DFT results

Within r²SCAN, TaNi4Al3 in P4/mmm is found to have a density of states within about 0.2 eV of the Fermi level of 0.632 states/eV per atom. tetragonal MnFe2Cd in P4/mmm, No. 123 was studied in GGA-PBEsol, where its net magnetic moment equals 2.08 μB per atom. monoclinic Rb3KHg2Pb2 in Pm, No. 6 was studied in GGA-PBEsol, where its shear modulus (Hill average) equals 6.11 GPa, its Young's modulus (Hill average) equals 15.74 GPa, its Poisson's ratio (Hill average) equals 0.288, its longitudinal speed of sound in a polycrystal equals 1.900 km/s, its transverse speed of sound in a polycrystal equals 1.036 km/s and its elastic Debye temperature equals 100.2 K. Within HSE06, tetragonal V2MoGe2 in P4/mbm, No. 127 is found to have a lowest optical phonon at the zone centre (negative if imaginary) of 50.78 cm⁻¹. cubic Lu3InC in Pm-3m, No. 221 ((110)-plane biaxial strain: -0.8%) was studied in r²SCAN, where its density of states within about 0.2 eV of the Fermi level equals 0.095 states/eV per atom, its energy relative to the unstrained cell equals 2.395 meV/atom and its mean in-plane stress, positive in tension equals -1.850 GPa. quartz-type GeO2 (+1.5% [1-100] uniaxial strain) was studied in LDA, where its computed band gap equals 3.45 eV. As measured, unstrained GeO2 (hexagonal, quartz type, P3121) has a band gap of 6.6 eV. Within GGA-PBEsol, In in Im-3m is found to have a density of states within about 0.2 eV of the Fermi level of 0.464 states/eV per atom and a mean Fermi velocity of 14.97 10⁵ m/s. Within GGA-PBEsol, Nb2Al in I4/mmm is found to have a volume of 17.0 Å³ per atom.